DFT results

* Sc2C3N6 in R32: r²SCAN+rVV10 (remark: doubtful) CBM effective mass 0.97 mₑ
* potassium lithium hafnium selenide (K2Li2HfSe4) in C2/m: N12-SX (remark: doubtful) CBM effective mass 0.47 mₑ
* In2Ga3P4As in Imm2: PBEsol CBM effective mass 0.07 mₑ
* cesium rubidium calcium hydride (CsRbCaH4) in Cmcm: HSE06 CBM effective mass 0.73 mₑ
* SrBaCdPbTe4 in P-1: r²SCAN (remark: doubtful) CBM effective mass 0.20 mₑ
* CuAgHPS4 in P1: r²SCAN (remark: doubtful: two programs disagree under PBEsol) CBM effective mass 0.62 mₑ
* Hf2SeS3 in Pm: rVV10 CBM effective mass 0.50 mₑ
* barium lead oxide (BaPb3O4) in Pm: rSCAN CBM effective mass 0.45 mₑ
* rhodium bromide (RhBr3) in C2/m, two-dimensional crystal, 1 layer: r²SCAN+D3(BJ) (remark: doubtful) CBM effective mass 2.04 mₑ
* Ge2STe in Pmc2_1: rSCAN (remark: doubtful) CBM effective mass 0.23 mₑ
* C3NH5Br in P-1: r²SCAN+rVV10 (remark: doubtful) CBM effective mass 2.22 mₑ
* lutetium scandium tantalum oxide (LuScTa2O8) in P2: LDA (remark: doubtful) CBM effective mass 1.71 mₑ
* SrBe2PAs in I4mm: LDA CBM effective mass 0.68 mₑ
* lithium tin sulfide (Li2SnS3) in Cmc2_1: PBEsol CBM effective mass 0.46 mₑ
* Al5N3As2 in C2: PBEsol CBM effective mass 0.28 mₑ
* potassium lutetium oxide (KLuO2) in P6_3/mmc: PBEsol CBM effective mass 0.39 mₑ
* cobalt aluminum chloride (CoAlCl6) in C2: HSE06 (remark: doubtful) CBM effective mass 3.78 mₑ
* Cs4Co2Se3SF2 in Cm: r²SCAN (remark: doubtful) CBM effective mass 1.16 mₑ
* BiSeI in P2_1/m: LDA CBM effective mass 0.21 mₑ
* In2AlGa3P4As2 in C2: LDA CBM effective mass 0.06 mₑ
* Cd4ZnS3Se2 in Cm: PBEsol CBM effective mass 0.09 mₑ
* Al5As3Sb2 in Imm2: PBEsol CBM effective mass 0.33 mₑ
* SnSi3S6 in R3: HSE06 CBM effective mass 0.67 mₑ
* TlO3Cl in R3m: BEEF-vdW (remark: doubtful: it relaxed to a cell whose proportions differ from the given one's by over 8%) CBM effective mass 1.01 mₑ